Simulation summary

1. FrRuCl<sub>2</sub>F<sub>4</sub> (P-1, No. 2): DFT-HSE06 (remark: not the ground state; doubtful: the cell and its end members may not have kept one structure) energy of mixing from FrRuF6 and FrRuCl6 in the R-3 structure 9.575 meV/atom